Formula	Symmetry	Case	Method	Calculated band gap [eV]
AsCdGaS	R3m, #160	under biaxial strain of +1% in the (0001) plane	GW (G0W0 from HSE06)	1.71